{"compound": "orthorhombic Rb2HgF4", "space_group": "Cmce", "method": "r2SCAN+rVV10", "average volume per atom [A^3/atom]": 20.0}
{"compound": "(112) tetragonal Fe5Co4 surface", "space_group": "I4/mmm", "method": "r²SCAN", "work function φ [eV]": 4.61}
{"compound": "(001) orthorhombic Rb2ThO3 surface", "space_group": "Immm", "method": "r2SCAN+rVV10", "IP [eV]": 1.30}
{"compound": "(100) orthorhombic K2GaAlTeSe3 surface", "space_group": "Cmmm", "method": "r²SCAN", "remark": "may be polar", "surface energy γ [J/m^2]": 0.79}
{"compound": "(10-11) trigonal Ir3Pt7Ge2 surface", "space_group": "P3m1", "method": "r2SCAN+rVV10", "surface energy γ [J/m^2]": 1.90}
{"compound": "Tb6FeSb2", "space_group": "P-62m", "method": "r²SCAN", "average volume per atom [A^3/atom]": 27.4}
{"compound": "hexagonal RbY2AsTe2", "space_group": "P63/mmc", "method": "HSE06", "calculated min. direct gap [eV]": 2.03, "calculated SOC-corrected band gap [eV]": 0.62}
{"compound": "monoclinic PdHf7Ge16O48", "space_group": "P2", "method": "r²SCAN", "calculated E_gap [eV]": 1.93}